DFT results

CuAu-type CuInS$_2$; PBE0; calculated band gap 1.29 eV [lab value: CuInS2 (chalcopyrite, I-42d): band gap = 1.55 eV]